Mg2RhPd [Fm-3m] by r²SCAN => crystal density 7.06 g/cm^3, E_hull (compound itself excluded from the hull) -6 meV atom⁻¹, DOS at the Fermi level 0.24 per eV per atom
RbSc4Se5 [P-6m2] by r2SCAN+rVV10 => crystal density 4.82 g/cm^3, E_hull (compound itself excluded from the hull) 12 meV atom⁻¹, E_coh per atom 4.97 eV atom⁻¹, DOS at the Fermi level 0.34 per eV per atom
Cs3Sn2Br9 [P63mc] by r2SCAN+rVV10 => crystal density 4.42 g/cm^3, E_hull (compound itself excluded from the hull) 31 meV atom⁻¹, E_coh per atom 3.01 eV atom⁻¹
CaNiSiN [P4/nmm] by r²SCAN => crystal density 4.20 g/cm^3, E_hull (compound itself excluded from the hull) 2 meV atom⁻¹, E_coh per atom 5.06 eV atom⁻¹, DOS at the Fermi level 0.23 per eV per atom
Li9Cr2F15 [Cm] by r2SCAN+U => crystal density 3.06 g/cm^3, E_hull (compound itself excluded from the hull) 31 meV atom⁻¹
KYTe2 [R-3m] by r2SCAN+rVV10 => crystal density 4.54 g/cm^3, E_hull (compound itself excluded from the hull) -161 meV atom⁻¹, E_coh per atom 4.22 eV atom⁻¹
SbF3 [P63] by r2SCAN+rVV10 => crystal density 4.46 g/cm^3, E_hull (compound itself excluded from the hull) 38 meV atom⁻¹, E_coh per atom 3.84 eV atom⁻¹ [lab value: SbF3 (Ama2): cohesive energy 3.66 eV per atom (heats of formation); SbF3 (orthorhombic, Ama2): density 4.38 g/cm³ (298 K)]
RbAu(IO3)4 [C2] by r²SCAN => crystal density 5.42 g/cm^3, E_hull (compound itself excluded from the hull) -8 meV atom⁻¹, E_coh per atom 2.86 eV atom⁻¹
AgZnF3 [R-3c] by r²SCAN => crystal density 6.16 g/cm^3
IrSbS [Pmn21] by r2SCAN+rVV10 => crystal density 9.97 g/cm^3, E_coh per atom 5.04 eV atom⁻¹ [lab value: IrSbS (tolovkite, P213): density 10.5 g/cm³]
KHfF5 [Cmce] by r²SCAN => crystal density 5.16 g/cm^3, E_hull (compound itself excluded from the hull) 18 meV atom⁻¹, E_coh per atom 5.50 eV atom⁻¹
Sn4As3 [R-3m] by r²SCAN => crystal density 6.54 g/cm^3, E_hull (compound itself excluded from the hull) 11 meV atom⁻¹, E_coh per atom 3.12 eV atom⁻¹, DOS at the Fermi level 0.33 per eV per atom
NbBC [Cmcm] by GGA-PBEsol => crystal density 6.90 g/cm^3, DOS at the Fermi level 0.24 per eV per atom
LaIrSi2P [I4mm] by r2SCAN+rVV10 => crystal density 7.82 g/cm^3, E_coh per atom 5.97 eV atom⁻¹, DOS at the Fermi level 0.283 per eV per atom
Ba3CuZnSb3 [Amm2] by r²SCAN => crystal density 5.56 g/cm^3, E_hull (compound itself excluded from the hull) 72 meV atom⁻¹, E_coh per atom 3.31 eV atom⁻¹, DOS at the Fermi level 0.23 per eV per atom
Rb2SeBr4 [P4/mmm] by r2SCAN+rVV10 => crystal density 3.68 g/cm^3, E_hull (compound itself excluded from the hull) 41 meV atom⁻¹, E_coh per atom 2.68 eV atom⁻¹